First-principles data

Q: What does transition-state theory on r²SCAN+rVV10 give for the reaction SnH4(g) → SnH3* + H* (dissociative adsorption) at the two atoms of one dimer (bare Ge and bare Ge) on chlorine-passivated (2×1) reconstruction of the germanium (001) surface, outside the reaction site (2.56 nm² cell) (remark: this method missed its lab check on barriers)?
A: The log10(k/s⁻¹) from the adsorbed state at 300 °C is 10.6, the log10(k/s⁻¹) from the adsorbed state at 400 °C is 10.9 and the log10(k/s⁻¹) from the adsorbed state at 500 °C is 11.0.

Task: estimate the transition-state theory on r²SCAN+rVV10 result for the etch step (*N)2(*NH)SiH + HF(g) + H2O(g) → (*N)2SiHF···*NH2 + H2O(g) (HF adding across the Si-N back bond (to *NH), with H2O as the proton's relay) on β-Si3N4(0001) with 6.0 NH2 and 6.0 NH per nm² (1.50 nm² cell) (remark: this method missed its lab check on barriers; the products lie above the transition state).
Answer: log10(k/s⁻¹) for barrier crossing from the adsorbed state at 25 °C -4.3, log10(k/s⁻¹) for barrier crossing from the adsorbed state at 250 °C 2.8 and log10(k/s⁻¹) for barrier crossing from the adsorbed state at 600 °C 6.6

Q: What does transition-state theory on r²SCAN+rVV10 give for the etch step (*O)3Si(OCH3) + HF(g) + HF(g) → (*O)2SiF(OCH3) + *OH + HF(g) (HF breaking the Si-O back bond, with a second HF as the proton's relay) on α-cristobalite SiO2(101) with a surface OCH3 density of 4.9 nm⁻² (1.63 nm² cell) (remark: this method missed its lab check on barriers; the products lie above the transition state)?
A: The log10(k/s⁻¹) for barrier crossing from the adsorbed state at 25 °C is -7.5, the log10(k/s⁻¹) for barrier crossing from the adsorbed state at 250 °C is 0.3 and the log10(k/s⁻¹) for barrier crossing from the adsorbed state at 600 °C is 4.5.

Q: What does transition-state theory on HSE06-D3(BJ)//r²SCAN+rVV10 give for the reaction Ge2H6(g) → Ge2H5* + H* (dissociative adsorption) at two top atoms that face each other across a trough (bare Si and bare Si) on otherwise H-covered Si(110) (1.25 nm² cell) (remark: r2SCAN+rVV10 missed its lab check on barriers; a barrierless path may exist)?
A: The log10(k/s⁻¹) from the adsorbed state at 800 °C is 12.0 and the log10(k/s⁻¹) from the adsorbed state at 1000 °C is 12.1.